- SiO2 (amorphous, 4.1 surface OH per nm²), C atom (in C8H20HfN2; bonded to 3 H and C; one of 4 alike) of the adsorbed product of the step O-H* + O-Hf(NEt2)3* → (O)2Hf(NEt2)2* + HNEt2 (earlier: Hf(NEt2)4 binds at O-H and loses NEt2 as HNEt2), 0.69 nm⁻² coverage: r2SCAN ΔSCF on r2SCAN+rVV10 geometries (remark: its lab check passed, but had no case like this; one small patch, and a learned potential made the glass; the surface is metastable, as it has a lower form; the product may have lower forms) core-level C 1s binding energy (from the vacuum level of the adsorbate-free surface, calibrated to one measured line) 289.62 eV